First-principles data

| compound | theory | remark | RA [fΩ m²] | 1 − T̄ (T̄ = mean electron transmission probability) [%] | Landauer–Büttiker conductance per unit area [×10¹⁵ S/m²] |
|---|---|---|---|---|---|
| the Σ13 (320)[001] symmetric tilt grain boundary in rock-salt ZrN | PBEsol + Landauer transport | the same calculation in r2SCAN missed its lab check on pure metals' clean boundaries | 0.896 | 50.2 | 0.5605 |